{"compound": "Zr3Ni4As4", "space_group": "Pm", "method": "r2SCAN", "mean atomic volume [Å^3/atom]": 16.1}
{"compound": "HfZrO4", "space_group": "P21/c", "method": "PBE0", "mean atomic volume [Å^3/atom]": 12.7}